- GaAlNSb (space group P3m1): PBEsol (remark: doubtful) average band velocity magnitude at E_F 7.885 10⁵ m/s
- alpha-titanium (space group P6₃/mmc), under biaxial strain of -1% in the (0001) plane: MACE-MPA-0 (machine-learned potential) (remark: without LO-TO splitting) maximum zone-center phonon frequency (no LO-TO splitting) 121 cm⁻¹
- ordered PbS₀.₅Te₀.₅ (space group Pmm2), under biaxial strain of -1.5% in the (100) plane: r²SCAN electron effective mass 0.21 m0
- In₃Al₂GaS₆, sheet: PBEsol lattice parameter along the a axis 6.386 Å, average nearest-neighbor distance 2.411 Å, separation of the outermost nuclei along the surface normal 4.941 Å
- gallium(II) telluride, sheet, biaxially strained in plane by +1%: HSE06@PBE theoretical E_gap 2.05 eV
- antifluorite dilithium selenide: HSE06@PBE theoretical E_gap 3.81 eV
- Zr₂GeO₆ (space group P3̄m1): PBE heat of formation -2.54 eV/atom
- molybdenum monophosphide (space group Fm3̄m): LDA (VWN) (remark: doubtful: it includes the strain energy of another functional's geometry) E − E(WC-type) 706.8 meV per atom
- GeSb2S2Te2, sheet, -1.6% biaxial strain in its plane: rVV10 (remark: doubtful) EA 5.48 eV
- defect chalcopyrite HgGa2Se4 (space group I-4), -3% biaxial strain in the (110) plane: r²SCAN atomic volume 25.2 A^3/atom
- Ag₂NiSn (space group Fm3̄m), at the lattice parameters of Cu₂NiSn: MS2 density of states within about 0.2 eV of the Fermi energy 0.342 states/eV per atom, average band velocity magnitude at E_F 9.384 10⁵ m/s, maximum local spin moment 0.000 μ_B
- ordered W₀.₇₅Mo₀.₂₅O₃ (space group P4), uniaxial [001] strain of +2%, laterally clamped: PBE strain energy 1.833 meV per atom, uniaxial stress σ (positive in tension) 1.596 GPa
- ordered Cd₀.₂₅Zn₀.₇₅S₀.₇₅Se₀.₂₅ (space group R3m): PBEsol lowest optical phonon frequency at Γ (imaginary shown as negative) 60.63 cm⁻¹, average ε_∞ 6.505, directionally averaged long-wavelength refractive index 2.550
- KRbH2 (space group P4/mmm): GW (G₀W₀@PBE) theoretical E_gap 4.49 eV
- titanium mononitride: PBE (remark: doubtful) density of states within about 0.2 eV of the Fermi energy 0.426 states/eV per atom
- Pd3Fe (space group C2/m): LDA density of states within about 0.2 eV of the Fermi energy 0.987 states/eV per atom, average band velocity magnitude at E_F 3.141 10⁵ m/s, spin polarization near E_F -63.19 %, maximum local spin moment 3.232 μ_B [experiment: Pd3Fe (ordered, Pm-3m): ordered moment 3.1 μB (for Fe)]
- ZrTiCrC (space group P6̄m2): PET-OMat-S (machine-learned potential) K_0 119 GPa
- CdAl (space group Pm3̄m): rSCAN (remark: doubtful: it includes the strain energy of another functional's geometry) heat of formation 0.30 eV/atom
- AlBP₂ (space group R3m): PBE lowest optical phonon frequency at Γ (imaginary shown as negative) 137.7 cm⁻¹
- CoNi3Si8 (space group Pmmm), +3.38% shear strain between [001] and [100]: LDA average nearest-neighbor distance 2.292 Å, distance from silicon to the closest atom in its first coordination shell 2.281 Å
- indium orthotantalate (space group P4̄m2): MACE-MPA-0 (machine-learned potential) heat of formation -2.38 eV/atom
- TiNbMoSi₆ (space group P2), under biaxial strain of +2.4% in the (001) plane: WC density of states within about 0.2 eV of the Fermi energy 0.341 states/eV per atom, strain energy 21.01 meV per atom, mean in-plane stress σ_∥ (positive = tensile) 9.627 GPa
- Pb₂NbZrO₆ (space group P4/mmm): PBE heat of formation -2.22 eV/atom
- KBiHf₂O₆ (space group Amm2), at 10 GPa: PBEsol theoretical smallest valence-to-conduction band gap at the same k-point 4.047 eV